DFT results

We ran PET-OMat-S+D3(BJ) (machine-learned potential) on InSc2GaAl2N6 (space group Cm) and found that its volume is 12.6 Å³/atom. We ran PBE on cubic NbC and found that its density of states within about 0.2 eV of the Fermi level is 0.362 states/eV per atom and its mean Fermi velocity is 8.165 10⁵ m/s. When gold replacing cobalt (12-fold site) in PtCo3Si4 (space group Amm2) (1-in-12 replacement) is calculated with PBEsol, the lattice constant a is 3.230 Å, the lattice constant b is 6.193 Å, the lattice constant c is 9.682 Å, the mean distance from the doped site to its 12 nearest neighbours is 2.738 Å and the change in volume per atom is 3.024 %. When carbon replacing nitrogen (site 3 of 3) in GaSc5N6 (space group P-3m1) (16.7% C-doped) is calculated with PBE (remark: doubtful), the net spin moment of the cell is 0.316 μB and the largest spin moment on one atom is 0.082 μB. We ran SevenNet-l3i5 (machine-learned potential) on ordered LaAl0.5Ga0.5O3 (space group R-3) and found that its shear modulus (Hill average) is 79.24 GPa, its Young's modulus (Hill average) is 206.4 GPa, its highest zone-centre vibration of the computed cell is 699.2 cm⁻¹ and its energy of mixing from LaAlO3 and LaGaO3 in the R-3c structure is 5.234 meV/atom. We ran PBEsol on the (100) surface of HfVO4 (space group P-421m) (7.0 Å film) and found that its surface energy is 1.00 J/m2. We ran MACE-MPA-0 (machine-learned potential) on TiMoN (space group I-4m2) and found that its elastic constant C44 is 86.82 GPa, its Poisson's ratio (Hill average) is 0.319, its longitudinal speed of sound in a polycrystal is 6.585 km/s, its transverse speed of sound in a polycrystal is 3.394 km/s and its elastic Debye temperature is 491.4 K. We ran PBEsol on Zr4CN3 (space group Pm-3m) and found that its density of states within about 0.4 eV of the Fermi level is 0.307 states/eV per atom. We ran LDA on PtPdSi2(0 1 0) (space group P2_1/m) (film thickness 5.3 Å) and found that its density of states within about 0.2 eV of the Fermi level is 0.383 states/eV per atom. We ran PET-OMat-S (machine-learned potential) on ordered W0.5Mo0.5GeSi (space group C2/m) and found that its formation energy is -0.19 eV/atom. We ran r²SCAN on a neutral Mg vacancy in Mg2Si (space group Fm-3m) (24-atom cell) and found that its mean outward shift of the defect site's first shell of neighbours is 0.050 Å and its largest shift of a host atom is 0.126 Å. We ran r²SCAN on AgPb(1 1 0) (space group Pm-3m) (film thickness 15.5 Å) and found that its work function is 4.06 eV. When La5Y3O8H8 (space group P-4m2) is calculated with PBE0@PBE, the calculated band gap is 4.27 eV. We ran LDA on the (101) surface of L10 PdZn (space group P4/mmm) (17.7 Å film) (remark: doubtful) and found that its density of states within about 0.2 eV of the Fermi level is 0.277 states/eV per atom. When Fe2P-type Pd2Si(10-10) (film thickness 5.6 Å) is calculated with LDA, the surface energy is 1.92 J/m2. When vanadium replacing chromium in CrMnSb2 (space group Pnnm) (25% V-doped) is calculated with r²SCAN (remark: doubtful: the average over energy may be far from the value at the Fermi level itself, and can even change the other way), the spin polarisation near the Fermi level is 12.09 %. When a (10-10) film of NiCdSn2 (about 7 Å thick (on the ordered crystal's own axes), with Pb for the outermost Sn) is calculated with LDA, the work function is 4.21 eV. When Sr4As2O(1 0 0) (space group I4/mmm) (film thickness 9.7 Å) is calculated with PBE, the ionization potential is 2.62 eV. We ran LDA on a sheet of Hf3SnSe8 (space group P-3m1) (1 layer) and found that its density of states within about 0.2 eV of the Fermi level is 0.149 states/eV per atom. When Ba substituting for La in tetragonal LaC2 (space group I4/mmm) (1 in 8) is calculated with r²SCAN, the density of states within about 0.4 eV of the Fermi level is 0.294 states/eV per atom. We ran PBEsol on indium replacing carbon in Ge5C (space group I-4m2) (1-in-5 replacement) and found that its substitution energy is -2.89 eV. When Al4P3N (space group P-43m) is calculated with PBEsol, the volume is 17.4 Å³/atom. We ran PBEsol+D3(BJ) on zinc blende SiC and found that its calculated band gap is 1.22 eV. Experiment gives SiC (F-43m) a band gap of 2.3 eV (3C, indirect). When ordered Sn0.5Ge0.5O2(0 1 0) (space group P2_1/c) (film thickness 9.3 Å) is calculated with PBEsol, the electron affinity is 6.37 eV.